Simulation summary

hydrogen interstitial near the heterointerface of an amorphous HfO2 film on amorphous In2O3 (depth of 4.9 Å in amorphous In2O3 from interface 1, 1 O neighbor(s) in charge state +1, 1 In neighbor(s) in charge state -1) was studied in hybrid DFT (HSE06) (remark: one site in one model; one charge is only metastable; this method missed its lab check), where its thermodynamic transition level ε(+1/-1) relative to the valence band maximum of amorphous In2O3 equals 3.89 eV, its energy from the +1/-1 transition level up to the amorphous In2O3 CBM equals -1.86 eV, its thermodynamic transition level ε(+1/-1) relative to the valence band maximum of amorphous HfO2 equals 4.11 eV and its energy from the +1/-1 transition level up to the amorphous HfO2 CBM equals 1.44 eV.